First-principles data

Si on N's site in β-Si3N4 (space group P63/m) (charge +1, on the N site with 3 Si at 1.73 Å, atom: Si with 1 N at 1.94 Å and 3 Si at 2.18 Å, part of the defect) was studied in HSE06 ΔSCF on r²SCAN geometries (remark: such values missed their lab check; the frozen core may make Si's shifts 10 to 20% too large), where its ΔBE(Si 2p) vs. defect-free bulk equals -2.36 eV.